First-principles data

With r2SCAN+rVV10, we obtain for rhombohedral Ga2O3(0001) on top of WC(11-20) (remark: this method missed its lab check) an out-of-plane static dielectric constant of the film material (bulk value) of 17.9 and an optical dielectric constant of the film's bulk crystal along the film normal of 3.95.